{"formula": "Li2AgZn", "sg": "P4/mmm", "case": "P = 6 GPa", "xc": "r²SCAN", "density of states within about 0.2 eV of the Fermi level [states/eV per atom]": 0.281}
{"formula": "Pb4SnS4Se", "sg": "R-3m", "case": "(0001)-plane biaxial strain: -2%", "xc": "HSE06", "calculated smallest direct gap [eV]": 0.443, "energy relative to the unstrained cell [meV/atom]": 5.823, "mean in-plane stress, positive in tension [GPa]": -1.774}
{"formula": "HfTi2SiO8", "sg": "Imm2", "xc": "r²SCAN", "calculated band gap [eV]": 2.13}
{"formula": "half-Heusler NaMgP", "sg": "F-43m", "xc": "PBEsol", "volume [Å³ per atom]": 21.0}
{"formula": "Sr4O3", "sg": "P-43m", "xc": "B1WC", "calculated band gap [eV]": 1.02}
{"formula": "RbHS (rubidium hydrosulfide)", "sg": "P2_1/m", "case": "(010) in-plane biaxial strain of +1.5%, no out-of-plane cell relaxation", "xc": "PBEsol", "lowest optical phonon at the zone centre (negative if imaginary) [cm⁻¹]": 31.31, "mean electronic relative permittivity": 2.867, "long-wavelength refractive index (mean over directions)": 1.693}
{"formula": "Sr2YS3", "sg": "P-3m1", "case": "lattice fixed to that of Ca2YS3", "xc": "AM05", "density of states within about 0.2 eV of the Fermi level [states/eV per atom]": 0.205}
{"formula": "Sr2ScRuO6", "sg": "Fm-3m", "xc": "HSEsol", "remark": "not the ground state", "lowest optical phonon at the zone centre (negative if imaginary) [cm⁻¹]": -130.1}